Simulation summary

compound & space group & functional & mean atomic volume [Å^3/atom] \\
\hline
LaMn4Sb12 & No. 204 & r2SCAN & 25.8 \\
BaCaSi & No. 62 & r2SCAN & 33.0 \\
Cs2AuCl & No. 123 & r2SCAN+rVV10 & 35.5 \\
Li2TcBr6 & R-3 & r2SCAN+rVV10 & 25.2 \\